a-HfO₂ with each replaced O exchanged for 2 Br, 0.8 per nm², starting from the bare surface, recoil ejection of Hf from the surface, kick along the outward normal to the Hf atom, which has 5 Hf-O and 1 Hf-Br bonds to the surface and lies 1.65 Å below the highest atom, 1.19 nm² cell at 0 K, one trajectory after a recoil of 19.2 eV, the departing fragment being the kicked atoms with any ligands that hung on them, less any that have broken away / r²SCAN molecular dynamics (remark: a learned potential made the glass) / departing fragment's kinetic energy normal to the surface at 109.49 fs 2.58 eV / departing fragment's kinetic energy normal to the surface at 145.04 fs 1.47 eV / departing fragment's kinetic energy normal to the surface at 184.38 fs 1.90 eV / departing fragment's kinetic energy normal to the surface at 212.8 fs 2.99 eV / departing fragment's kinetic energy normal to the surface at 244.82 fs 1.88 eV / departing fragment's kinetic energy normal to the surface at 286.74 fs 0.71 eV
monoclinic-phase ZrO₂ (1̄11), bare prior to replacing O with 2 F (0.8 per square nanometre), recoil ejection of ZrF from the surface, kick along the outward normal to the group ZrF as a whole with ligands that it shared with its neighbours, which has 5 Zr-O, 1 Zr-F and 1 F-Zr bonds to the surface and whose Zr lies 1.15 Å below the highest atom, 1.33 nm² cell at 0 K, one trajectory after a recoil of 21.11 eV, the departing fragment being the kicked atoms with any ligands that hung on them, less any that have broken away / r²SCAN molecular dynamics (remark: may be off, as the trajectory didn't conserve energy well) / departing fragment's kinetic energy normal to the surface at 8.81 fs 19.20 eV / departing fragment's kinetic energy normal to the surface at 18.42 fs 15.69 eV / departing fragment's kinetic energy normal to the surface at 29.01 fs 11.84 eV / departing fragment's kinetic energy normal to the surface at 39.51 fs 8.44 eV / departing fragment's kinetic energy normal to the surface at 55.5 fs 4.20 eV / departing fragment's kinetic energy normal to the surface at 75.87 fs 2.46 eV
Cu(100), with half a layer of Cl in fourfold hollows (c(2×2)), recoil ejection of Cu from the surface, kick along the outward normal to the Cu atom, which has 8 Cu-Cu and 2 Cu-Cl bonds to the surface and lies 1.66 Å below the highest atom, 1.01 nm² cell at 0 K, one trajectory after a recoil of 6.634 eV, the departing fragment being the kicked atoms with any ligands that hung on them, less any that have broken away / r²SCAN molecular dynamics / departing fragment's kinetic energy normal to the surface at 102.3 fs 1.98 eV / departing fragment's kinetic energy normal to the surface at 126.29 fs 1.03 eV / departing fragment's kinetic energy normal to the surface at 155.21 fs 1.15 eV / departing fragment's kinetic energy normal to the surface at 181.21 fs 1.18 eV